DFT results

*CH2CHC(C)O → *CHCHC(C)O + *H over Ru(10-15) by rev-vdW-DF2 (remark: this method missed its lab check) => E_TS − E_IS, with the adsorbed reactant as initial state 0.95 eV